Computed values

rhombohedral RbLaS2 (R-3m)
functional: LDA
calculated smallest direct gap: 2.560 eV

tetragonal ordered Cd0.5Zn0.5Se (P-4m2)
functional: LDA
lowest optical phonon at the zone centre (negative if imaginary): 49.64 cm⁻¹